formula  functional  remark  result
an adatom of Pt on free-standing monolayer PdSe2 (pentagonal)  dielectric-dependent range-separated hybrid r²SCAN  -  most stable charge state for EF at midgap 0.00 e; most positive thermodynamically stable charge 1 e; most negative thermodynamically stable charge -1 e
Co atom occupying the B lattice site of a freestanding h-BN single layer  HSE06 hybrid DFT  -  most stable charge state for EF at midgap 0.00 e; most positive thermodynamically stable charge 0.00 e; most negative thermodynamically stable charge -1 e
free-standing 2H-WTe2 monolayer with an adsorbed Ni atom  rev-vdW-DF2  -  most stable charge state for EF at midgap 0.00 e
Cl on Se's site beside a vacancy of Se across the layer in free-standing monolayer 2H-MoSe2  r²SCAN+rVV10  -  most stable charge state for EF at midgap 0.00 e
double C substitution at adjacent upper and lower Se sites of an isolated 2H-WSe2 monolayer  dielectric-dependent range-separated hybrid r²SCAN  a charge is only barely stable  most stable charge state for EF at midgap -1 e; most positive thermodynamically stable charge 1 e; most negative thermodynamically stable charge -2 e
substitutional Mn on the Mo site with an adjacent H adatom in freestanding single-layer 2H-MoTe2  dielectric-dependent range-separated hybrid r²SCAN  -  most stable charge state for EF at midgap 0.00 e; most positive thermodynamically stable charge 1 e; most negative thermodynamically stable charge -1 e
Sb-for-Bi substitution in a freestanding monolayer of BiOCl  rev-vdW-DF2  -  most stable charge state for EF at midgap 0.00 e
Al_ads on the Se surface of free-standing monolayer 2H-MoSSe (Janus)  rev-vdW-DF2  -  most stable charge state for EF at midgap 1 e
Ti on Se's site in free-standing monolayer InSe  dielectric-dependent range-separated hybrid r²SCAN  -  most stable charge state for EF at midgap 0.00 e; most positive thermodynamically stable charge 1 e; most negative thermodynamically stable charge -1 e
free-standing Janus WSSe ML (2H) containing Cr at one W site  dielectric-dependent range-separated hybrid r²SCAN  a charge is only barely stable  most stable charge state for EF at midgap 0.00 e; most positive thermodynamically stable charge 1 e; most negative thermodynamically stable charge -1 e
Mo_i (intralayer) in free-standing monolayer 2H-WS2  HSE06 hybrid DFT  a charge is only barely stable  most stable charge state for EF at midgap 0.00 e; most positive thermodynamically stable charge 1 e; most negative thermodynamically stable charge -1 e
K_ad on free-standing ML GaSe  HSE06 hybrid DFT  -  most stable charge state for EF at midgap 1 e; most positive thermodynamically stable charge 1 e; most negative thermodynamically stable charge -1 e
vanadium on Zr's site in free-standing monolayer ZrNCl (β)  rev-vdW-DF2  -  most stable charge state for EF at midgap 1 e
aluminum substituting for germanium in a free-standing black-phosphorus-like puckered GeSe monolayer  r²SCAN+rVV10  -  most stable charge state for EF at midgap 0.00 e
substitutional In on the Se site in freestanding 1T-PtSe2 monolayer  HSE06 hybrid DFT  -  most stable charge state for EF at midgap 0.00 e; most positive thermodynamically stable charge 1 e; most negative thermodynamically stable charge -1 e
single Ni atom adsorbed on a free-standing buckled antimonene monolayer  r²SCAN+rVV10  -  most stable charge state for EF at midgap 0.00 e
adsorbed F atom on suspended monolayer MoS2 (2H phase) under 2% biaxial compression  dielectric-dependent range-separated hybrid r²SCAN  -  most stable charge state for EF at midgap 0.00 e; most positive thermodynamically stable charge 1 e; most negative thermodynamically stable charge -1 e
intralayer Mo interstitial in free-standing monolayer MoSi2N4  dielectric-dependent range-separated hybrid r²SCAN  a charge is only barely stable  most stable charge state for EF at midgap 0.00 e; most positive thermodynamically stable charge 2 e; most negative thermodynamically stable charge -1 e
In at the P site of monolayer black phosphorus (free-standing)  dielectric-dependent range-separated hybrid r²SCAN  -  most stable charge state for EF at midgap 0.00 e; most positive thermodynamically stable charge 0.00 e; most negative thermodynamically stable charge -1 e